Calculated properties

HSE06 predicts that OsRuAs₄ (osmium ruthenium arsenide) in No. 10 (uniaxially strained by +0.75% along [001]) (remark: doubtful: the step to a band edge, which was taken from another method's bands, may not hold here) has a calculated Eg of 1.20 eV. rVV10 predicts that Ta2Re2SeTe7 in P3m1 has a volume of 26.8 Å³/atom. PBEsol predicts that GeSiO₄ in No. 216 has a volume of 18.9 Å³/atom. rev-vdW-DF2 gives CaSnCl4 in P4/nmm (at 3 GPa) a volume of 23.1 Å³/atom.